Simulation summary

η-carbide Mo3Co3C | r²SCAN | local magnetic moment on Mo 0.12 μ_B
MnPd11 in Immm | r²SCAN | local magnetic moment on Mn 4.18 μ_B
NaNi2H3S2O10 in C2/m | r²SCAN+U | local magnetic moment on Ni 1.71 μ_B
NaEuVO4 in Cmcm | r²SCAN | local magnetic moment on Eu 6.54 μ_B | local magnetic moment on V 0.21 μ_B